Computed values

Task: estimate the r2SCAN meta-GGA result for a Sr dopant on a Li site (Sr_Li) in ferroelectric NbLiO3 [R3c, rhombohedral].
Answer: Bader charge of the Sr atom in charge state +1 1.57 e